DFT results

According to ωB97M-V/C-PCM//B3LYP-D4, the cleavage of the Si–Si bond in the Si cluster model Si(OH)3-SiH3 by HF in water (no further explicit waters, etchant at 1 mol/L, direct path with no adduct) (remark: this method missed its lab check; the change with temperature is unreliable) has a log10 of the per-bond transition state theory rate in s⁻¹ at 80 °C in 1 M etchant of -12.4.
At the transition-state theory on rev-vdW-DF2//r²SCAN+rVV10 level, the reaction HfCp2Cl2 → Hf(C5H5)2Cl* + Cl* (HfCp2Cl2 = dichlorobis(cyclopentadienyl)hafnium) on pristine Ru(0001) (1.01 nm² supercell, gas pressure 10 Pa) (remark: this method missed its lab check on sticking probabilities; a higher saddle may lie on the way; other bonds change too) shows a base-10 logarithm of the per-site net rate in s⁻¹ at 150 °C, assuming no competing reactions of 4.1, a base-10 logarithm of the per-site net rate in s⁻¹ at 250 °C, assuming no competing reactions of 4.0, a base-10 logarithm of the per-site net rate in s⁻¹ at 350 °C, assuming no competing reactions of 3.1 and a base-10 logarithm of the per-site net rate in s⁻¹ at 450 °C, assuming no competing reactions of 0.8.
According to PBE0-D3(BJ)//ωB97X-D3(BJ), the gas-phase dissociative ionization e⁻ + GaH(NH3) → GaH⁺ + NH3 + 2 e⁻ (remark: not checked against measurements) has a minimum energy thermochemically required for the reaction at 0 K of 8.79 eV.
At the transition-state theory on HSE06-D3(BJ)//r²SCAN+rVV10 with a CCSD(T) cluster correction level, the etch step (*C)3SiH + HF(g) → (*C)3SiF + H2(g) (HF replacing H) on H-covered 4H-SiC(0001) with one adatom bound to each topmost Si (0.98 nm² slab model) (remark: r2SCAN+rVV10 missed its lab check on barriers; on the hexagonally stacked one of this polytype's two terraces) shows a log₁₀ of the barrier-crossing rate (s⁻¹ per free site) from the gas phase at 25 °C and 1 Torr of -24.5, a log₁₀ of the barrier-crossing rate (s⁻¹ per free site) from the gas phase at 250 °C and 1 Torr of -12.6 and a log₁₀ of the barrier-crossing rate (s⁻¹ per free site) from the gas phase at 600 °C and 1 Torr of -6.1.
According to one-shot HSE06 on r²SCAN+rVV10 orbitals and geometries, a slab model of the orthorhombic Pca21 Hf0.5Zr0.5O2 (101) surface (free-standing, 8 cation layers) (polar c axis, alternating Hf and Zr planes, under +3% biaxial strain, clean surfaces) (remark: this method missed its lab check; it may have no barrier to the lower form; only metastable; the k-mesh can miss a band edge) has a bulk-referenced ionization potential of the positively polarized surface of 6.61 eV and an E_vac − E_VBM(bulk) at the negative polar surface of 7.68 eV.
According to HSE06-D3(BJ)//r²SCAN+rVV10, the reaction Al* + 3 F* + 2 Sn(acac)2(g) → Al vacancy + AlF(acac)2(g) + 2 SnF(acac)(g) at a top Al atom (originally bonded to 5 F) on five-coordinate site of α-AlF3(01-12) (A = 1.92 nm² per surface cell) (remark: r2SCAN+rVV10 missed its lab check on which materials etch) has an overall reaction energy, normalised to the number of atoms removed of 3.67 eV.
At the ωB97M-V//ωB97X-D3(BJ) level, gaseous ReMe4 (name: tetramethylrhenium) shows an energy change of the cation on relaxation from the neutral geometry of -0.12 eV and an anion energy change on optimisation from the neutral molecule's geometry of -0.20 eV.
According to ωB97X-D3(BJ), gaseous Al(GeH3)Cl2⁻ (doublet, anion of: dichloro(germyl)aluminium) has a zero-point energy of 0.692 eV, a lowest harmonic vibrational frequency of 74 1/cm and a highest harmonic vibrational frequency of 2061 1/cm.
According to r²SCAN+rVV10, one Bi atom on free-standing monolayer 1H-MoS2 with three empty S columns about one ring (where it lands) has a QTAIM charge of Bi of 0.07 e, a Hirshfeld moment on Bi of 0.05 μ_B, a total spin magnetic moment of 1 μ_B and a minimum Bi–Mo distance of 2.79 Å.
According to binary-encounter-Bethe (BEB) theory on Hartree-Fock orbitals with an ωB97M-V threshold, gaseous SbH2Me (name: dihydrido(methyl)antimony) (remark: not checked against measurements) has a total electron ionization cross section at 10 eV of 0.204 Å², a total electron ionization cross section at 12 eV of 0.740 Å², a total electron ionization cross section at 15 eV of 2.02 Å², a total electron ionization cross section at 20 eV of 4.13 Å², a total electron ionization cross section at 30 eV of 6.81 Å² and a total electron ionization cross section at 50 eV of 8.47 Å².
At the a collision-limit estimate on r²SCAN-D4//PBE0-D3(BJ) with Lindemann falloff level, the gas-phase reaction BH2N(CH3)2 → BH2NCH3 + CH3 (remark: not checked against measurements) shows an upper-limit log10 k (k in s⁻¹) at 300 °C with 100 Pa of N2 as bath gas of -9.7.
At the ωB97X-D3(BJ) level, the gas-phase oxidative-addition pathway from RhCl(PF3) + SiH4 to RhH(SiH3)Cl(PF3) shows a net charge on the Rh atom in reactant 1 by Hirshfeld partitioning of 0.35 e, a Si–H bond length (reacting bond, second reactant) of 1.48 Å, a Mayer bond order (MBO) of the reactive Si–H bond in the second reactant of 0.96 and a net atomic charge of Si in the second reactant from Hirshfeld analysis of 0.29 e.
At the HSE06 on r²SCAN geometries level, a Zn atom (bonded to 5 O; 2.65 Å from the defect) at an O vacancy (charge +2; the missing O was bonded to 2 In and 1 Ga; nearest metals In at 2.2 Å, Ga at 2.7 Å, Zn at 2.7 Å, In at 2.7 Å and Zn at 3.0 Å) in a-In–Ga–Zn–O with cation ratio In:Ga:Zn = 2:1:1 (remark: such values missed their lab check; a learned potential made the glass) shows a ⁶⁷Zn quadrupolar coupling constant C_Q of 7.2 MHz.
At the r²SCAN level, slip by [001] on (100) in RuGa (Pm-3m) (remark: not checked against measurements; this method probably overstates the magnetism) shows a γus (normal relaxation only) of 1225 mJ/m², a fractional slip displacement at the energy maximum, relaxed only along the plane normal of 0.5 and a τ_max (relaxed only along the normal) of 14.29 GPa.
According to r²SCAN+rVV10, one CO molecule in a-SiN:H ([H] = 20 at.%, cell composition Si44N62H26) (lowest-energy interstitial site of one cell, centre 2.07 Å from the nearest pristine host atom, shortest contact with the host C···H 2.00 Å) (remark: not checked against measurements; the glass is a bond-switching model; for the intact gas, which may also react with the glass) has an E(host + dissolved gas) − E(host) − E(free gas) of 0.20 eV and a zero-point energy (ZPE) contribution to the energy of solution of 0.05 eV.
At the r²SCAN level, an In atom (bonded to 5 O; to 4 O without the defect; 3.37 Å from the defect) at interstitial H (charge -1; as H on metal; nearest metals In at 1.8 Å, In at 1.9 Å, Ga at 3.1 Å, In at 3.2 Å and In at 3.4 Å) in amorphous In-Ga oxide (In:Ga = 3:1) (remark: such values missed their lab check, which had only other elements; a learned potential made the glass; usually not the lowest form at this charge; includes a lasting rearrangement of the glass) shows a ¹¹⁵In quadrupolar coupling constant C_Q of -424 MHz and an asymmetry parameter η of the electric field gradient tensor of 0.57.